Simulation summary

| crystal | system | method | shortest bond from adsorbate S to surface Ir [angstrom] |
|---|---|---|---|
| MeSH adsorbed on Ir(111), with a quarter layer of O in fcc hollows (2×2) | coverage 0.98 per nm², intact | rev-vdW-DF2 | 2.34 |